When TiSiC2 (P3m1, trigonal) is calculated with GGA-PBEsol, the average electron effective mass is 0.91 m_e.
When Zn2SiO4 (I-42d) is calculated with mBJ, the average electron effective mass is 0.43 m_e.
We ran GGA-PBEsol on Zn2GeSiN4 (Pc, monoclinic) (+1.5% (010) biaxial strain) and found that its average electron effective mass is 0.25 m_e.
When ZrSiC2 (R3m, rhombohedral) is calculated with GGA-PBE, the average electron effective mass is 0.50 m_e.
When Cd4Te3Se (P-43m) (+3.6% shear strain between [001] and [110]) is calculated with DFT-LDA, the average electron effective mass is 0.04 m_e.
When Al3P2As (P3m1) is calculated with DFT-LDA, the average electron effective mass is 0.32 m_e.
When an ultrathin sheet of Zr3Cl4F2 (uniaxial ΔL/L_0 = +1.5% along the in-plane direction orthogonal to a shortest lattice vector) is calculated with GGA-PBEsol (remark: doubtful), the average electron effective mass is 1.21 m_e.
When LiC (Immm) is calculated with PBEsol+D3(BJ), the average electron effective mass is 0.52 m_e.